monoclinic TaTlO4 in P2/c was studied in r2SCAN meta-GGA, where its bulk elastic modulus equals 156 GPa.
rhombohedral Al2Ta2ZrC2 in R-3m was studied in r2SCAN meta-GGA, where its bulk elastic modulus equals 168 GPa.
Within r2SCAN meta-GGA, YHfAu6 in P21/m is found to have a bulk elastic modulus of 135 GPa.
Within r2SCAN meta-GGA, Sc3Si2 in P63mc is found to have a bulk elastic modulus of 90 GPa.
orthorhombic Pd2Ho3Ge3 in Cmcm was studied in r2SCAN meta-GGA, where its bulk elastic modulus equals 103 GPa.
Within r²SCAN+rVV10, rhombohedral Al2NiTe4 in R-3m is found to have a bulk elastic modulus of 31 GPa.
orthorhombic Ag5Os4Re5Hf12 in Cmmm was studied in r2SCAN meta-GGA, where its bulk elastic modulus equals 183 GPa.
orthorhombic Ga7Au4Ca3 in Immm was studied in r2SCAN meta-GGA, where its bulk elastic modulus equals 73 GPa.
tetragonal Pt5Ni2Co5 in P4/mmm was studied in r2SCAN meta-GGA, where its bulk elastic modulus equals 197 GPa.
Ta6V13WS38 in P-3 was studied in r2SCAN meta-GGA, where its bulk elastic modulus equals 43 GPa.
trigonal Dy5CoB6O18 in P-3 was studied in r2SCAN meta-GGA, where its bulk elastic modulus equals 162 GPa.
Within r2SCAN meta-GGA, orthorhombic PdMg2O4 in Imma is found to have a bulk elastic modulus of 153 GPa.
Within r2SCAN meta-GGA, orthorhombic Pt2Sr3O7 in Cmc21 is found to have a bulk elastic modulus of 143 GPa.
tetragonal Ca4GeTe2 in I-42d was studied in r²SCAN+rVV10, where its bulk elastic modulus equals 40 GPa.
cubic PaLaO4 in Fd-3m was studied in r2SCAN meta-GGA, where its bulk elastic modulus equals 190 GPa.
Within r²SCAN+U, cubic perovskite NiAgF3 in Pm-3m is found to have a bulk elastic modulus of 103 GPa.
Within r²SCAN+rVV10, La3RhC4 in C2/m is found to have a bulk elastic modulus of 102 GPa.
Within r²SCAN+rVV10, hexagonal ordered Cd0.75Zn0.25 in P63/mmc is found to have a bulk elastic modulus of 58 GPa.
monoclinic Cd5I8 in P2/m was studied in r²SCAN+rVV10, where its bulk elastic modulus equals 13 GPa.
Within r2SCAN meta-GGA, tetragonal Ac3Ba2As2S3 in I4/mmm is found to have a bulk elastic modulus of 57 GPa.
cubic Ga5CuO8 in F-43m was studied in r2SCAN meta-GGA, where its bulk elastic modulus equals 188 GPa.
tetragonal ordered Ge0.2Si0.8 in P41212 was studied in r²SCAN+rVV10, where its bulk elastic modulus equals 90 GPa.
Within DFT (PBEsol), monoclinic InTiRh2 in C2/m is found to have a bulk elastic modulus of 192 GPa.
K8FeSb7S16 in C2 was studied in r²SCAN+rVV10, where its bulk elastic modulus equals 20 GPa.